Crystal  Functional  Remark  Result
Cu₃Sn(001) on AuBr(001)  r2SCAN+rVV10  this method failed a lab check: work of separation  ideal work of separation 0.32 J/m²
RhF₃(101̄4) on MgTe₂(110)  r2SCAN+rVV10  -  ideal work of separation 2.68 J/m²; minimum distance across the interface d_min 1.85 Å; interface dipole barrier 2.17 eV
RuSb₂(101) on Sc₂O₃(100)  r2SCAN+rVV10  -  ideal work of separation 1.17 J/m²; minimum distance across the interface d_min 2.10 Å; interface dipole barrier 1.82 eV
Pm-3m NbRh3(100) on Im-3 IrAs3(100)  r2SCAN+rVV10  this method failed a lab check: work of separation  ideal work of separation 3.24 J/m²